HSE06 run on Hf2SnSe6, Pb_Sn in a sheet, site fraction 1/4 finished: ΔE_sub = 1.1 eV
r²SCAN run on gamma2-Mn5Al8 [R3m], Hg_Al (next to 8 Al and 3 Mn), site fraction 1/16 finished: ΔE_sub = 0.8 eV
SevenNet-l3i5 (machine-learned potential) run on Ba2RuZnN [P4/mmm], O substituting for N, 1 in 6 finished: ΔE_sub = -2.3 eV
PET-OMAD-S (machine-learned potential) run on PtNi5Sn2 [I4/mmm], In_Sn, site fraction 1/8 finished: ΔE_sub = 0.4 eV
SevenNet-0 (machine-learned potential) run on alpha-AgGaO2 [R-3m], Br substituting for O, 1 in 14 finished: ΔE_sub = 2.8 eV
PBEsol run on MgLaSn [P6_3/mmc], Bi_Sn, site fraction 1/12 finished: ΔE_sub = 0.0 eV
PBEsol run on Pb3Sn2HgTe6 [P-1], Sb_Te (next to 3 Pb and 3 Sn), site fraction 1/18 finished: ΔE_sub = 0.9 eV
r²SCAN run on ZrMnGa5 [P4/mmm], Ta substituting for Zr, 1 in 4 (remark: doubtful) finished: ΔE_sub = 2.0 eV
PBEsol run on ordered Hf0.5Zr1.5N [Amm2], O_N (next to 1 Hf and 5 Zr), site fraction 1/8 finished: ΔE_sub = -1.6 eV
r2SCAN+rVV10 run on Mg5Pd4Ni [P4/mmm], Co substituting for Pd (next to 8 Mg, 1 Ni and 5 Pd), 1 in 16 (remark: doubtful: it includes the strain energy of another functional's geometry) finished: ΔE_sub = 2.2 eV
PBEsol run on Sr5Ga2Bi [Fmmm], Zn_Ga, site fraction 1/8 finished: ΔE_sub = 0.6 eV
PBEsol run on Au5GaSn4 [P1], As_Sn (site 2 of 4), site fraction 1/12 finished: ΔE_sub = 0.8 eV
PET-OMAD-S (machine-learned potential) run on rhombohedral BaBiO3 [R-3], Lu_Ba, site fraction 1/6 finished: ΔE_sub = 0.3 eV
r2SCAN+rVV10 run on Cu2MnSiSe4 [I-42m], Sb_Si, site fraction 1/4 finished: ΔE_sub = 1.6 eV
MACE-MPA-0 (machine-learned potential) run on Sc6SeS5 [C2/m], O_S (site 2 of 3), site fraction 1/20 finished: ΔE_sub = -1.2 eV
r2SCAN+rVV10 run on PdRuF6 [R-3], Os substituting for Ru, 1 in 4 (remark: doubtful: the cells may be in different spin or electronic states, so their differences needn't come from the stated change) finished: ΔE_sub = 0.4 eV
r²SCAN run on MgIn2O4 [Imma], Pb_In (6-fold site), site fraction 1/8 finished: ΔE_sub = 3.0 eV
PBEsol run on YScCS [R3m], Zr substituting for Y, 1 in 13 finished: ΔE_sub = -0.7 eV
mBEEF run on Ta4ZnC2P [P-6m2], Ga_Zn, site fraction 1/4 (remark: doubtful: it includes the strain energy of another functional's geometry) finished: ΔE_sub = -0.7 eV
r2SCAN+SOC run on A15 Mo3Al [Pm-3n], Sn_Mo, site fraction 1/24 (remark: doubtful: it includes the strain energy of another functional's geometry) finished: ΔE_sub = 2.4 eV
r2SCAN+rVV10 run on LaCu2Sb2Se2O4 [Fmmm], Ag_Cu, site fraction 1/6 (remark: doubtful: the cells may differ in a second way, such as a distortion that only some of them made, so their differences needn't come from the stated change) finished: ΔE_sub = 0.2 eV
AM05 run on MgCu2SiS2Se2 [C2], P_S, site fraction 1/8 (remark: doubtful: it includes the strain energy of another functional's geometry) finished: ΔE_sub = 1.4 eV
TM run on WTi3C4 [I4/mmm], Re_W, site fraction 1/4 (remark: doubtful: it includes the strain energy of another functional's geometry) finished: ΔE_sub = 1.0 eV
r2SCAN+SOC run on Y2Rh3Au [R-3m], In_Au, site fraction 1/4 finished: ΔE_sub = 0.1 eV